compound & space group & system & theory & remark & result & lab value \\
\hline
tungsten trioxide & Cmcm, No. 63 & neutral O vacancy (next to 1 W), 32-site supercell & SCAN & - & computed widest gap near the Fermi level 1.414 eV; computed gap between filled and empty levels 0.000 eV & undoped WO3 (P21/c): band gap = 2.7 eV \\
trinickel silicide(111) surface & Pm-3m, No. 221 & 6.0 Å thick film & RPBE & doubtful: it includes the strain energy of another functional's geometry & surface energy 1.8 J/m² & - \\